Computed values

[DFT-r2SCAN] hexagonal GaTa4GeC2 (space group P-6m2): V_zz(Ga) = -12.8 ×10²¹ V/m², η of the EFG at Ga = 0.00, size of the Ga NMR quadrupolar coupling C_Q = 53.1 MHz, highest Ga NQR frequency = 26.5 MHz, V_zz(Ge) = -11.6 ×10²¹ V/m², η of the EFG at Ge = 0.00
[DFT-r2SCAN] CaY2ScCo (space group P4/mmm): minimum Sc–Co interatomic distance = 2.46 Å, minimum Y–Co interatomic distance = 2.69 Å, minimum Ca–Y interatomic distance = 3.65 Å